O diffusion into the Si-terminated PtSi(011) surface (axis convention b < a < c, θ(O) = 1.3 nm⁻², hop from the preferred site 0–2.37 Å deep to the preferred site 2.37–4.73 Å deep) was studied in r²SCAN+rVV10 on rescaled rev-vdW-DF2 geometries (remark: not checked against measurements; metastable, as a structure with a displaced host atom lies lower), where its overall barrier (without zero-point energy) equals 1.42 eV.

inward diffusion of H at the Si-terminated MnP-structured RhSi(011) surface (b<a<c axes, the most weakly bound of 8 adsorbed H atoms per cell (10.1 atoms/nm²), the others staying on the surface, from the minimum-energy site at the surface to the minimum-energy site in the 0–2.15 Å depth range) was studied in r²SCAN+rVV10 on rescaled rev-vdW-DF2 geometries (remark: not checked against measurements), where its overall barrier (without zero-point energy) equals 1.10 eV.

The etch step *TiCl2 + *O + HF(g) + H2O(g) → *TiCl2-F + *O-H + H2O(g), where F is shared with Ti (HF splitting its H-F bond over TiCl2 and O, with H2O as the proton's relay) on rutile TiO₂(110) after chlorination to a terminal Cl density of 2.6/nm² and a bridging Cl density of 2.6/nm² (site with one Ti having initial d(Ti–O) = 1.83, 1.84, 1.96, 2.01 Å and d(Ti–Cl) = 2.47, 2.50 Å, cell area 1.15 nm²) was studied in HSE06-D3(BJ)//r²SCAN+rVV10 (remark: not checked against measurements; a barrierless path may exist; a higher saddle may lie on the way; includes the strain of a crowded layer; other bonds change too; sensitive to the slab's thickness; the barrier may be largely the molecule's release from another site; the saddle covers only a later part of the step), where its overall barrier (largest rise from any state to a later one, desorption included) equals 1.68 eV.

outward diffusion of O at the Al/Ir-terminated IrAl(110) surface (the most weakly bound atom of an adsorbed layer of 5.9 O atoms/nm² (3 per cell), with the others left on the surface, from its most stable site 2.15 to 4.3 Å deep to that up to 2.15 Å deep) was studied in r²SCAN+rVV10 on rescaled rev-vdW-DF2 geometries (remark: not checked against measurements; a whole plane shifted sideways, so it may depend on the slab's size; the saddle leads to a state with another adatom moved), where its overall barrier (without zero-point energy) equals 0.64 eV.

Within rev-vdW-DF2, oxygen diffusion from below toward the Ru(0001) surface (9 O adatoms per cell (15.7 per nm²), the least tightly bound one going from its lowest-energy absorbed state 2.15–4.3 Å deep to the lowest-energy one up to 2.15 Å deep, the rest staying on the surface) (remark: not checked against measurements) is found to have an overall barrier (without zero-point energy) of 1.24 eV, a zero-point correction to the barrier of -0.03 eV and a rate prefactor (300 °C) of 8.9e+12 s⁻¹.

Within rev-vdW-DF2//r²SCAN+rVV10, the etch step *OH + *OH → *O + H2O(g) (H2O forming from OH and a neighbouring OH; once the site has reacted with 2 HF) on clean bixbyite-type In₂O₃(111) (1.78 nm² slab model) (remark: not checked against measurements; a better way to the gas may need less; the initial surface may have a lower form) is found to have an overall barrier (largest rise from any state to a later one, desorption included) of 2.49 eV.

Within r²SCAN+rVV10 on rescaled rev-vdW-DF2 geometries, diffusion of subsurface F toward the Si-terminated Mo₃Si(110) surface (adsorbate density 10.3 F nm⁻² (7/cell), subsurface-to-surface path of the weakest-bound atom between its lowest-energy sites, initial depth up to 2.15 Å, remaining adsorbates on the surface) (remark: not checked against measurements; the saddle leads to a state with another adatom moved) is found to have an overall barrier (without zero-point energy) of 0.24 eV.

The ligand transfer Cl* + H(Me2amd) → Me2amd* + HCl (Me2amd = N,N'-dimethylacetamidinate), which hands Me2amd to a top Co atom (originally bonded to 5 Cl) on CoCl2(10-14) (1.49 nm² cell) was studied in r²SCAN+rVV10 (remark: this method missed its lab check on barriers; a lower path may exist; the product has a lower form; the saddle may be that of another motion), where its overall barrier (largest rise from any state to a later one, desorption included) equals 2.23 eV.